NaNbN₂ [R-3m] was studied in QSGW with the vertex, where its vertex-corrected QSGW band gap equals 2.04 eV and its lowest direct QP bandgap (QSGW incl. vertex correction) equals 2.33 eV.
BaMgBiH [P3m1] was studied in QSGW with the vertex, where its vertex-corrected QSGW band gap equals 2.39 eV and its lowest direct QP bandgap (QSGW incl. vertex correction) equals 2.57 eV.
Li₂CdSe₂ [P3m1] was studied in QSGW with the vertex, where its vertex-corrected QSGW band gap equals 2.75 eV and its lowest direct QP bandgap (QSGW incl. vertex correction) equals 2.75 eV.
Within QSGW with the vertex, chalcopyrite CaGeN₂ is found to have a vertex-corrected QSGW band gap of 4.73 eV and a lowest direct QP bandgap (QSGW incl. vertex correction) of 4.73 eV.